Computed values

DFT-r2SCAN predicts that BAl2Sb3 in I-4m2 has a wavenumber of the lowest-lying optical phonon at the Brillouin zone centre (negative if imaginary) of 61.92 cm⁻¹.
SevenNet-l3i5 (machine-learned potential) gives FeCo2Si6 in P-3m1 a wavenumber of the lowest-lying optical phonon at the Brillouin zone centre (negative if imaginary) of 58.59 cm⁻¹.
DFT-PBE gives rocksalt scandium nitride in Fm-3m (-1.2% uniaxial strain along [110]) a wavenumber of the lowest-lying optical phonon at the Brillouin zone centre (negative if imaginary) of 273.0 cm⁻¹.
MACE-MPA-0+D3(BJ) (machine-learned potential) predicts that GeHf2O6 in C2 has a wavenumber of the lowest-lying optical phonon at the Brillouin zone centre (negative if imaginary) of 88.17 cm⁻¹.